DFT results

DFT (r2SCAN) gives cubic Sr₆MnO₈ in Fm3̄m, #225 a net magnetization of 0.00 μ_B/atom.

DFT (r2SCAN) predicts that the (11-21) surface of LaCu3Se3 in P-31m has a specific surface energy of 0.33 J m-2.

DFT (r2SCAN) predicts that interstitial H in Zr5Al3C in P63/mcm has a binding energy of a single interstitial H atom of 0.62 eV, a relaxation volume Ω_rel of an interstitial hydrogen atom of 1.0 Å³ and a ΔM_tot of the cell on adding one H atom of 0.00 μB.

hybrid DFT (HSE06) gives triclinic Ac₅C₂Br₉ in P1̄, #2 a calculated band gap of 2.14 eV.

the study of a defect (r²SCAN, against HSE06's band edges) gives Rh on the Ti site (RhTi) in tialite (aluminium titanate) a defect formation energy (DFE) with EF at the center of the band gap, under defect-favoring growth conditions of 1.31 eV and a mid-gap defect formation energy minimised over sites and allowed chemical potentials of 1.31 eV.

r²SCAN+rVV10 predicts that Y6GaTe3Se2 in C2/m has an equilibrium crystal shape (ECS) elongation of 1.04, an equilibrium morphology flatness of 1.01, a Wulff area ratio A_{hkl}/A_total for the dominant form of 62 %, an average surface energy of the equilibrium crystal shape of 0.757 J m-2, an energy of formation of a 5 nm nanocrystal of -1.475 eV per atom and an equilibrium crystal shape (ECS) sphericity Ψ of 0.83.

DFT (r2SCAN) predicts that triclinic Mn₃Fe₉Rh in P1, #1 has a calculated band gap of 0.00 eV.

r²SCAN+rVV10 predicts that the (120) surface of dimorphite (As4S3) in Pnma has a specific surface energy of 0.17 J m-2.

DFT (r2SCAN) gives a dilute Cu impurity in AlB2-type zirconium boride an E_sol(Cu) of 0.87 eV, an enthalpy of dissolution per Cu atom at saturation of 1.14 eV, a relaxation volume of the Cu solute of 9.1 Å³ and a solution enthalpy difference (at saturation minus from the element) of 0.27 eV.

r²SCAN+rVV10 predicts that rhombohedral MgPdF₆ in R3̄, #148 has a net magnetization of 0.00 μ_B/atom.

DFT (r2SCAN) gives cubic Mn₃GeC (310) in Pm3̄m, #221 an electron work function of 4.21 eV.

DFT (r2SCAN) gives tetragonal Ir₅Ge₇ in I4mm, #107 a G of 67 GPa and a Young's modulus of 179 GPa.

DFT (r2SCAN) predicts that CsCl-type LaAg (221) has a specific surface energy of 0.91 J m-2.

DFT (r2SCAN) predicts that triclinic La₂Si₃O₉ in P1̄, #2 has a G of 28 GPa and a Young's modulus of 67 GPa.

DFT (r2SCAN) gives Heusler Rh2MnGe in Fm-3m a degree of current spin polarization (negative when minority-spin dominated) of 91 %, a ħω_p (minimum over directions) of 4.68 eV, a maximum plasma frequency over all directions of 4.68 eV, a ρλ product of 15.5 10⁻¹⁶ Ω m², a (ρλ)_min (best transport axis) of 15.5 10⁻¹⁶ Ω m² and a (ρλ)_max (worst axis) of 15.5 10⁻¹⁶ Ω m².

r²SCAN+U gives GeV3O9 in Cc (remark: the magnetic order is undecided) a maximum local magnetic moment of 0.57 μB, a saturation magnetization of 0.06 T and an E(lowest non-FM order) − E(FM) of 1 meV per magnetic atom.

DFT (r2SCAN) gives orthorhombic Sr₆Cd₅ (001) in Immm, #71 (remark: on the Sr2Cd side of (001), next to Sr) a DFT-r2SCAN reaction barrier for NH₃ dissociation from the adsorbed molecular precursor of 0.80 eV, a r2SCAN activation energy for NH₃ dissociation from the gas phase of 0.10 eV and a DFT-r2SCAN transition-state energy for bond cleavage in NH₃ of 0.101 eV.

r²SCANh gives triclinic YBi₇Ti₁₆O₄₄ in P1, #1 a calculated band gap of 3.43 eV.

DFT (r2SCAN) predicts that tetragonal MgRu₂O₆ in P4₂/mnm, #136 (bands: r2scan) has a frontier d-electron bandwidth W of 2.79 eV, a dominant hopping parameter t for the frontier d bands of 0.397 eV and a spread of the on-site energies of the frontier d orbitals of 0.49 eV.

hybrid DFT (HSE06) predicts that orthorhombic CuHgSI in Pna2₁, #33 has a calculated direct band gap of 1.75 eV and a calculated electronic band gap Eg with SOC included of 1.69 eV.

r²SCAN+rVV10 gives the (0001) surface of ilmenite NaSbO3 in R-3 an ionization energy of 5.64 eV.

DFT-LDA gives trigonal Sn₂Sb₂Te₅ in P3̄m1, #164 an average surface energy of the equilibrium crystal shape of 0.27 J m-2, a Wulff area ratio A_{hkl}/A_total for the dominant form of 48 %, an equilibrium morphology flatness of 2.214, an equilibrium crystal shape (ECS) elongation of 1, an equilibrium crystal shape (ECS) sphericity Ψ of 0.80 and an energy of formation of a 5 nm nanocrystal of -0.107 eV per atom.

r²SCAN+rVV10 gives the (10-2) surface of BiTa3O9 in P21/m (remark: about 0.7 eV more on a face of like energy) a CBM depth below vacuum (semi-local functional) of 3.97 eV and an ionization energy (IE) calculated with a semilocal XC functional of 7.38 eV.

the study of a defect (r²SCAN, against HSE06's band edges, with one trapped carrier's self-interaction removed) gives the Mg interstitial (Mgᵢ) in cubic YGG in Ia3̄d, #230 a defect formation energy (DFE) with EF at the center of the band gap, under defect-favoring growth conditions of 1.64 eV and a midgap interstitial formation energy E_form relative to the elemental phase of -0.66 eV.